## ScTaO4 (scandium tantalate) in P2/m, 2D sheet, 1 ML
PBEsol results
CBM depth below vacuum: 4.57 eV

## AlSeAt in C2/m, neutral Al-on-Se antisite, 36-atom cell, from the pure elements
r2SCAN+D3(BJ) results
remark: doubtful: it includes the strain energy of another functional's geometry
formation enthalpy: 4.48 eV

## ZrS2 (zirconium(IV) sulfide) in P63mc, Se-for-S substitution (site 1 of 2), substitution level 1/16
r2SCAN+D3(BJ) results
substitutional energy: 0.48 eV

## Ta3Nb2Au in P4/mmm
mBEEF results
electronic density of states near the Fermi level (within about 0.4 eV): 0.945 states/eV per atom

## K2LiGaAs2 in Cmce, (110) surface, 14.4 Å film
PBEsol+D3(BJ) results
remark: doubtful: it includes the strain energy of another functional's geometry
surface energy σ: 0.71 J/m^2

## La3NiInSbS6 in P1, far pair
B1WC results
computed energy gap between occupied and unoccupied states: 1.015 eV

## (110) Zn2ZrF8 surface in C2/m, d_slab = 11.2 Å
rSCAN results
CBM depth below vacuum: 3.85 eV

## hcp cobalt, Ge on a lattice site, dopant: Ge, 6.25%
rVV10 results
electronic density of states near the Fermi level (within about 0.4 eV): 1.054 states/eV per atom
spin polarization around the Fermi energy: -40.71 %
cell spin magnetic moment: 21.61 μB
largest single-site spin moment (m_max): 1.544 μB

## Hf5Ga6 in Cmmm, neutral vacancy on the Hf sublattice (site 1 of 3), 44-site supercell, μ_Hf at the Hf-rich limit
PBEsol results
formation enthalpy: 3.28 eV

## (11-20) β-strontium cyanamide surface in R-3m, d_slab = 3.9 Å
PBEsol results
surface energy σ: 0.51 J/m^2

## Ca2NH (calcium nitride hydride) in R-3m, neutral vacancy on the Ca sublattice, calculated in a cell of 28 atoms
DD-RSH-CAM results
computed energy gap between occupied and unoccupied states: 1.697 eV
cell spin magnetic moment: 2 μB
largest single-site spin moment (m_max): 0.638 μB

## (11-20) Ag2Cu7 surface in P-31m, d_slab = 9.1 Å
HSE06 results
remark: doubtful: it includes the strain energy of another functional's geometry
surface energy σ: 1.20 J/m^2

## TiRhAs, (110) film, about 8 Å thick (on the ordered crystal's own axes), with P for the outermost As
WC results
CBM depth below vacuum: 3.63 eV

## CsPbSb in Cmc21
PET-MAD-S 1.6+D3(BJ) (machine-learned potential) results
atomic volume: 42.7 Å^3/atom

## SrHOCl in P63mc, Te-for-Cl substitution, substitution level 1/8
HSE06 results
remark: doubtful: it includes the strain energy of another functional's geometry
substitutional energy: 3.98 eV

## Sc2PdSi2 in P4/mbm, (100) surface, 6.3 Å film
PBEsol results
electronic density of states near the Fermi level (within about 0.2 eV): 0.754 states/eV per atom

## (010) FeIr4Rh3 surface in C2/m, d_slab = 5.4 Å
r2SCAN results
net magnetic moment μ: 0.71 μB/atom

## Ba3Zr2TaO9 in P-3m1
r2SCAN+SOC results
electronic density of states near the Fermi level (within about 0.4 eV): 0.187 states/eV per atom

## CsAlSe2 in C2/c
WC results
average electron effective mass: 0.27 m₀

## TiAu8 in I4/mmm
HISS results
electronic density of states near the Fermi level (within about 0.4 eV): 0.445 states/eV per atom

## CsO (cesium peroxide) in Cmce, (110)-oriented surface, d_slab = 10.6 Å
MS1 results
remark: doubtful: it includes the strain energy of another functional's geometry
surface energy σ: 0.19 J/m^2

## (100) Sc3Se2S surface in Immm, d_slab = 5.6 Å
SevenNet-0 (machine-learned potential) results
surface energy σ: 0.83 J/m^2

## (11-20) CaLaAsSe surface in R3m, d_slab = 10.7 Å
optB88-vdW results
remark: doubtful: it includes the strain energy of another functional's geometry
surface energy σ: 1.16 J/m^2

## A15 trimolybdenum silicide in Pm-3n
AM05 results
formation enthalpy: -0.40 eV per atom
measured: formation enthalpy = -125.2 kJ/mol (single crystal, 298 K)

## BeSnPAs in I212121, Nb-for-Sn substitution, substitution level 1/8
PBEsol results
computed energy gap between occupied and unoccupied states: 0.000 eV

## Zn3Al2Zr3N8 in Cm, C-for-N substitution (site 5 of 6), substitution level 1/16
PBEsol results
remark: doubtful
cell spin magnetic moment: 0.333 μB
largest single-site spin moment (m_max): 0.118 μB

## Ag2In4BiSbTe4 in C222
BEEF-vdW results
isotropic shear modulus μ (Hill approximation): 12.75 GPa
Young's modulus (Voigt–Reuss–Hill average): 33.67 GPa
largest normal-mode wavenumber at the simulation cell's Brillouin-zone center: 159.9 cm⁻¹
Poisson's ratio (Voigt–Reuss–Hill average): 0.320
vL (polycrystal): 2.929 km/s
speed of sound (shear waves, polycrystal): 1.506 km/s

## HfAuAg, (110)-oriented film, thickness ≈ 8 Å, Cd substituted for the outermost Ag
HISS results
electronic density of states near the Fermi level (within about 0.2 eV): 0.480 states/eV per atom

## H4MnPO5F in P-1
r2SCAN+rVV10 results
unit-cell edge length a: 5.435 Å
lattice constant b: 5.647 Å
cell parameter along the c axis: 7.876 Å

## TaW2S4Te2 in Cm
r2SCAN+D3(BJ) results
electronic density of states near the Fermi level (within about 0.4 eV): 0.326 states/eV per atom

## Sn3S4Se2, neutral Se on the Sn site (next to 5 S and 1 Se) in a sheet, calculated in a cell of 27 atoms
rSCAN results
CBM depth below vacuum: 5.13 eV

## Mo3N2 in C2/c, neutral interstitial Mo, calculated in a cell of 30 atoms
r2SCAN results
electronic density of states near the Fermi level (within about 0.4 eV): 0.491 states/eV per atom